Task: estimate the DFT-r2SCAN result for substitutional Au on the Rh site (site 1 of 3) in La2Rh5B4 (Fmmm) (1 of 15 replaced).
Answer: substitution energy 1.97 eV

Task: estimate the LAK result for substitutional Au on the Ni site (6-fold site) in HfNiAl (P-62m) (1 of 9 replaced) (remark: doubtful: it includes the strain energy of another functional's geometry).
Answer: substitution energy 0.79 eV

Task: estimate the DFT-r2SCAN result for substitutional Mg on the Ag site in La5Ag2Sb (I4/mcm) (1 of 8 replaced).
Answer: substitution energy 0.57 eV

Q: What does DFT-HSE06 give for Sn substituting for Ga (4-fold site) in Sr2Pt4Ga3Bi (C222) (1 in 9)?
A: The substitution energy is 0.11 eV.

Q: What does WC give for Mo substituting for Al in beta1-Cu3Al (Fm-3m) (1 in 8) (remark: doubtful: it includes the strain energy of another functional's geometry)?
A: The substitution energy is 2.87 eV.

Q: What does DFT (LDA) give for substitutional Nb on the Hf site in half-Heusler HfIrSb (F-43m) (1 of 16 replaced) (remark: doubtful: it includes the strain energy of another functional's geometry)?
A: The substitution energy is 2.17 eV.

Task: estimate the r2SCAN+rVV10 result for substitutional Bi on the Ti site in NiCr2TiO6 (R3) (1 of 4 replaced).
Answer: substitution energy 7.61 eV

Q: What does rev-vdW-DF2 give for substitutional Cd on the Au site (6-fold site) in Au3Sb2 (P2_1/c) (1 of 18 replaced) (remark: doubtful: it includes the strain energy of another functional's geometry)?
A: The substitution energy is 0.40 eV.